Computed values

- (211) ScSi surface (space group No. 62): r2SCAN electron work function 3.78 eV
- (111) Rb2Cu3Se3 surface (space group No. 63): r2SCAN+rVV10 electron work function 3.15 eV
- (001) Hf2TaAl surface (space group No. 63): r2SCAN electron work function 4.36 eV
- Ta2WB2 (space group P4/mbm), (201) surface: r2SCAN electron work function 4.60 eV
- (112) Y2MgAg6 surface (space group No. 139): r2SCAN electron work function 3.41 eV
- (310) Sc5GaS4 surface (space group No. 87): r2SCAN electron work function 3.26 eV
- YRhC (space group P42/mmc), (102) surface: r2SCAN electron work function 3.53 eV
- (11-20) Cu2GaO4 surface (space group No. 166): r2SCAN electron work function 6.03 eV
- (0001) NaC6 surface (space group No. 166): r2SCAN electron work function 2.91 eV
- (11-26) SbTe4 surface (space group No. 166): r2SCAN+rVV10 electron work function 4.73 eV
- NiCu3Be4 (space group I4/mmm), (100) surface, no spin: r2SCAN electron work function 5.12 eV
- (001) ScTc2SiC surface (space group No. 63): r2SCAN electron work function 3.77 eV